Simulation summary

Q: What does harmonic transition-state theory on optB88-vdW//rev-vdW-DF2 give for CH3CH2OH* + Br* → CH3CH2O* + HBr* on Mo(110) predosed to 5.3 Br per nm² (in-plane cell area 1.12 nm²) (remark: the same calculation in rev-vdW-DF2 missed its lab check on clean surfaces' barriers; the layer rearranges into a higher form than its reference, and a lower one may exist)?
A: The base-10 logarithm of the per-site forward rate constant in s⁻¹ at 200 °C and unit coverages is 1.9, the base-10 logarithm of the per-site forward rate constant in s⁻¹ at 300 °C and unit coverages is 3.6, the base-10 logarithm of the per-site forward rate constant in s⁻¹ at 400 °C and unit coverages is 4.9 and the lg(k_rev/s⁻¹) at 300 °C, site-normalised, unit coverages is 10.3.

Q: What does harmonic transition-state theory on rev-vdW-DF2 give for the reaction Rh(MeCp)* + O* → Rh(cyclo[C(CH2)CHCHCHCH])* + OH* on Rh(100) (remark: this method missed its lab check on barriers; a ligand is bound by another atom than usual; an adsorbate's ring lies on the surface, and has nearly left its metal; the barrier may be far too high, as the path may not begin at the reactant's lowest pose)?
A: The base-10 logarithm of the per-site forward rate constant in s⁻¹ at 200 °C and unit coverages is 1.8, the base-10 logarithm of the per-site forward rate constant in s⁻¹ at 300 °C and unit coverages is 3.6 and the base-10 logarithm of the per-site forward rate constant in s⁻¹ at 400 °C and unit coverages is 4.9.